DFT results

formula, space group, case, functional, remark, result
rhombohedral MnS, No. 166, "neutral missing manganese atom (v(Mn)), 28-atom cell", DFT (PBE), "doubtful: the moment doesn't fit the electron count, so bands are partly filled on this k-mesh", net μ_spin per cell 3.788 Bohr magnetons; largest local spin magnetic moment μ_spin 4.069 Bohr magnetons
InSbSe2Te, -, "Sn substituting for Sb in a sheet, 25% Sn", HSEsol, doubtful, net μ_spin per cell 0.500 Bohr magnetons; largest local spin magnetic moment μ_spin 0.092 Bohr magnetons
cubic AlF3, -, "neutral lithium in an interstitial position (Li(i)), 32-atom cell", r2SCAN meta-GGA, doubtful, net μ_spin per cell 0.391 Bohr magnetons; largest local spin magnetic moment μ_spin 0.006 Bohr magnetons
hexagonal Na3As, No. 194, "neutral hydrogen in an interstitial position (H(i)), 24-atom cell", rSCAN, "doubtful: the moment doesn't fit the electron count, so bands are partly filled on this k-mesh", net μ_spin per cell 0.788 Bohr magnetons; largest local spin magnetic moment μ_spin 0.058 Bohr magnetons
rhombohedral ordered Sc0.4In0.4Al0.2N, No. 160, "neutral missing indium atom (v(In)) (site 2 of 2), 40-atom cell", DFT (PBEsol), doubtful, net μ_spin per cell 0.197 Bohr magnetons; largest local spin magnetic moment μ_spin 0.024 Bohr magnetons
PbZnS2, P63mc, "neutral Pb-on-S antisite (4-fold site), 32-atom cell", DFT-LDA, -, net μ_spin per cell 0.000 Bohr magnetons; largest local spin magnetic moment μ_spin 0.000 Bohr magnetons
cubic Sc2O3, No. 206, "neutral scandium self-interstitial (Sc(i)), 40-atom cell", r2SCAN meta-GGA, doubtful, net μ_spin per cell 1 Bohr magnetons
trigonal ScCu2InO4, No. 164, "nitrogen atom occupying an oxygen lattice site (N(O)) (site 2 of 2), 25% N", DFT-LDA, "doubtful: the moment doesn't fit the electron count, so bands are partly filled on this k-mesh", net μ_spin per cell 0.713 Bohr magnetons; largest local spin magnetic moment μ_spin 0.306 Bohr magnetons
rhombohedral ordered LiTa0.5Nb0.5O3, No. 146, "tin atom occupying a niobium lattice site (Sn(Nb)), 1 in 4", DFT (PBE), -, net μ_spin per cell 1 Bohr magnetons; largest local spin magnetic moment μ_spin 0.176 Bohr magnetons
monoclinic TiSiO4, No. 5, "bismuth atom occupying a titanium lattice site (Bi(Ti)), 1 in 6", PBEsol+U, -, net μ_spin per cell 1 Bohr magnetons; largest local spin magnetic moment μ_spin 0.275 Bohr magnetons
Na4BrCl3, Pm-3m, "Te substituting for Cl, 1 in 12", DFT-LDA, -, net μ_spin per cell 0.999 Bohr magnetons; largest local spin magnetic moment μ_spin 0.397 Bohr magnetons
LaYO3, P-3m1, "F substituting for O (next to 4 Y), 16.7% F", DFT (PBE), doubtful, net μ_spin per cell 0.001 Bohr magnetons; largest local spin magnetic moment μ_spin 0.000 Bohr magnetons